Computed values

Q: What does ωB97M(2)//PBE0-D3(BJ) give for the gas-phase reaction PtMe2(cod) + H2O → PtMe(OH)(cod) + CH4 (cod: 1,5-cyclooctadiene) (remark: not checked against measurements; the barrier from the reactants' complex may be much higher)?
A: The apparent enthalpy barrier of the single step at 298 K, relative to infinitely separated reactants is 128.4 kJ/mol.